fluorinated wurtzite ZnO(101̄0) with 11.9 F/nm², ligand transfer F* + B(CH3)3 → CH3* + BF(CH3)2, which hands CH3 to a top Zn atom (originally bonded to 4 F and 1 O), 1.34 nm^2 surface supercell / ωB97M-V//r²SCAN+rVV10 (remark: not checked against measurements; the surface is metastable, as it has a lower form) / energy of the most strongly bound state found (relative to the separated reactants): -0.76 eV / reaction energy (from the most strongly bound state found to the separated products): 0.74 eV
fluorinated β-Ga2O3(010), with 11.6 F per nm², ligand transfer F* + TiBr4 → Br* + TiFBr3, which hands Br to a top Ga atom (originally bonded to 3 F and 2 O), 1.37 nm² cell / r²SCAN+rVV10 (remark: not checked against measurements; the surface is metastable, as it has a lower form) / energy of the most strongly bound state found (relative to the separated reactants): -2.44 eV / reaction energy (from the most strongly bound state found to the separated products): 1.68 eV